DFT-HSE06 gives HfPS (space group #129) a DOS within ~0.2 eV of EF of 0.204 states/eV per atom. optB88-vdW predicts that V5Cu (space group #65) has a DOS within ~0.2 eV of EF of 1.078 states/eV per atom. DFT-r2SCAN predicts that Mg3BN3 (space group #176) has a wavenumber of the lowest-lying optical phonon at the Brillouin zone centre (negative if imaginary) of 234.5 cm^-1, a directionally averaged lattice thermal conductivity κL at 300 K of 13.93 W m⁻¹ K⁻¹, an in-plane (⊥ c) lattice thermal conductivity at 300 K of 13.96 W m⁻¹ K⁻¹ and an average lattice thermal conductivity of the isotopically pure crystal at 300 K of 14.35 W m⁻¹ K⁻¹. rev-vdW-DF2 predicts that CdI2-type HfSe2 (-1.6% uniaxial strain along [11-20]) has an elastic strain energy of 2.642 meV/atom and a σ_uniaxial (tensile > 0) of -1.885 GPa.